First-principles data

MnF2⁺ + F + 2e⁻ channel in electron ionization of gaseous MnF3 by ωB97M-V//ωB97X-D3(BJ) (remark: not checked against measurements) → thermochemical threshold at 0 K 14.28 eV
formation of NH⁻ and neutral NH by electron attachment to gas-phase N2H2, parent molecule: diazene by r²SCAN-D4//ωB97X-D3(BJ) (remark: not checked against measurements) → thermochemical threshold at 0 K 4.61 eV
gas-phase dissociative electron attachment e⁻ + P(NMe2)3 → P(NMe2)2⁻ + NMe2 by PBE0-D3(BJ)//ωB97X-D3(BJ) (remark: not checked against measurements) → thermochemical threshold at 0 K 2.27 eV
gas-phase dissociative electron attachment e⁻ + BCl2(SMe) → BCl2⁻ + SMe by ωB97M-V//ωB97X-D3(BJ) (remark: not checked against measurements) → thermochemical threshold at 0 K 3.06 eV
gas-phase dissociative electron attachment e⁻ + GaMe(SiMe3) → Ga(SiMe3)⁻ + CH3 by ωB97M-V//ωB97X-D3(BJ) (remark: not checked against measurements) → thermochemical threshold at 0 K 1.34 eV
the gas-phase dissociative electron attachment e⁻ + IrCp(CO)(py) → IrCp(py)⁻ (rearranged) + CO, py: pyridine by B2GP-PLYP-D3(BJ)//ωB97X-D3(BJ) (remark: not checked against measurements) → thermochemical threshold at 0 K 1.34 eV
gas-phase dissociative ionization e⁻ + BH(OtBu) → B(OtBu) + H⁺ + 2 e⁻ by r²SCAN-D4//ωB97X-D3(BJ) (remark: not checked against measurements) → thermochemical threshold at 0 K 16.19 eV
gas-phase DEA channel B(SiCl3)Cl2 + e⁻ → BCl2⁻ + SiCl3 by ωB97M-V//ωB97X-D3(BJ) (remark: not checked against measurements) → thermochemical threshold at 0 K 2.39 eV
gas-phase ion-pair formation e⁻ + AlMe2(iBu) → AlMe2⁻ + iBu⁺ (rearranged) + e⁻ by B2GP-PLYP-D3(BJ)//ωB97X-D3(BJ) (remark: not checked against measurements) → thermochemical threshold at 0 K 8.96 eV
the gas-phase dissociative ionization e⁻ + Mo(CO)6 → Mo(CO)5 + CO⁺ + 2 e⁻ by r²SCAN-D4//ωB97X-D3(BJ) (remark: not checked against measurements) → thermochemical threshold at 0 K 15.58 eV
O-loss channel forming Hf(OH)2⁻ in DEA to gaseous HfO(OH)2 by r²SCAN-D4//ωB97X-D3(BJ) (remark: not checked against measurements) → thermochemical threshold at 0 K 6.94 eV
the gas-phase dissociative ionization e⁻ + CF3CF=CH2 → CF3⁺ + CH2=CF + 2 e⁻, parent molecule: 2,3,3,3-tetrafluoropropene by ωB97M-V//ωB97X-D3(BJ) → thermochemical threshold at 0 K 13.57 eV
gas-phase dissociative electron attachment e⁻ + AsHPh → AsPh⁻ + H by r²SCAN-D4//ωB97X-D3(BJ) (remark: not checked against measurements) → thermochemical threshold at 0 K 1.63 eV
gas-phase dissociative electron attachment e⁻ + Ca(allyl)2 → Ca(allyl) + allyl⁻ by CCSD(T)//ωB97X-D3(BJ) (remark: not checked against measurements) → thermochemical threshold at 0 K 2.10 eV
the gas-phase ion-pair formation e⁻ + TiCl4(CO) → TiCl4⁻ + CO⁺ + e⁻ by B2GP-PLYP-D3(BJ)//ωB97X-D3(BJ) (remark: not checked against measurements) → thermochemical threshold at 0 K 11.41 eV
the gas-phase dissociative ionization e⁻ + CoCl(NH2) → Co(NH2) + Cl⁺ + 2 e⁻ by PBE0-D3(BJ)//ωB97X-D3(BJ) (remark: not checked against measurements) → thermochemical threshold at 0 K 17.52 eV
gas-phase ion-pair formation e⁻ + Ru(cod)(CO) → Ru(cod)⁻ + CO⁺ + e⁻, cod: 1,5-cyclooctadiene by PBE0-D3(BJ)//ωB97X-D3(BJ) (remark: not checked against measurements) → thermochemical threshold at 0 K 15.68 eV
gas-phase dissociative electron attachment e⁻ + GaCl2(NMe2) → GaCl(NMe2) + Cl⁻ by PBE0-D3(BJ)//ωB97X-D3(BJ) (remark: not checked against measurements) → thermochemical threshold at 0 K 0.78 eV
I⁻ production by DEA to gas-phase RuI4 with RuI3 as the neutral fragment by ωB97M-V//ωB97X-D3(BJ) (remark: not checked against measurements; the double hybrid and the other functionals disagree) → thermochemical threshold at 0 K -1.44 eV
gas-phase dissociative electron attachment e⁻ + Fe(CO)4(CNMe) → Fe(CO)3(CNMe)⁻ + CO, CNMe: methyl isocyanide by r²SCAN-D4//ωB97X-D3(BJ) (remark: not checked against measurements; the double hybrid and the other functionals disagree) → thermochemical threshold at 0 K -0.18 eV
F⁻ production by DEA to gas-phase SiFBr2 with SiBr2 as the neutral fragment by r²SCAN-D4//ωB97X-D3(BJ) (remark: not checked against measurements) → thermochemical threshold at 0 K 1.59 eV
gas-phase dissociative electron attachment e⁻ + GeMe3(OiPr) → GeMe2(OiPr)⁻ + CH3 by r²SCAN-D4//ωB97X-D3(BJ) (remark: not checked against measurements) → thermochemical threshold at 0 K 1.62 eV
SeO⁺ + Cl + 2e⁻ channel in electron ionization of gaseous SeOCl by ωB97M-V//ωB97X-D3(BJ) (remark: not checked against measurements) → thermochemical threshold at 0 K 12.28 eV
the gas-phase dissociative electron attachment e⁻ + SiI(OMe)3 → Si(OMe)3 + I⁻ by PBE0-D3(BJ)//ωB97X-D3(BJ) (remark: not checked against measurements) → thermochemical threshold at 0 K 0.60 eV